PBEsol gives WCoGe (P-62m) (-2% biaxial strain in the (10-10) plane) a volume of 13.0 Å³ per atom.
PBEsol predicts that PtSeTe (P3m1) (+2.4% uniaxial strain along [11-20]) has a density of states within about 0.2 eV of the Fermi level of 0.330 states/eV per atom, an energy relative to the unstrained cell of 4.722 meV/atom and a uniaxial stress, positive in tension of 2.985 GPa.
PBE+D3(BJ) predicts that 1T-ZrSe2 (P-3m1) (on the lattice of SnSe2) has a calculated band gap of 0.18 eV. As measured, unstrained ZrSe2 (1T, P-3m1) has a band gap of 1.1 eV.
rVV10 gives VMnP2S6 (C2) a mean distance from the Mn site to its 6 nearest neighbours of 2.595 Å.
HSE06@PBE gives HfZrGe2O8 (I-4) (-1.5% uniaxial strain along [110]) a calculated smallest direct gap of 6.082 eV.
SCAN predicts that SrPbHf2O6 (P4/mmm) (on the lattice of SrPbTi2O6) (remark: doubtful) has a hole mass (harmonic mean over directions) of 1.637 m_e.
PBE predicts that Sc2LaAlO6 (R3) has a hole mass (harmonic mean over directions) of 2.196 m_e.
r2SCAN predicts that lead hafnium oxide (Pm-3m) (on the lattice of PbTiO3) has a mean electron mass of 0.26 electron masses.